Simulation summary

When Cu(100), with half a layer of Cl in fourfold hollows (c(2×2)) (1.01 nm² cell) is calculated with r2SCAN+rVV10, the surface work function is 5.36 eV. We ran RPBE on rescaled r2SCAN geometries on a suspended (101̄0)-oriented film, 0.7 nm in thickness, of hexagonal elemental ruthenium in P6₃/mmc (6 atomic layers, both faces Ru-terminated and cut 0.78 Å above the next layer, with 8.7 O atoms/nm² adsorbed in an ordered layer on the top face) (remark: this method missed its lab check on elements' work functions) and found that its mean work function φ (upper and lower surfaces) is 5.09 eV.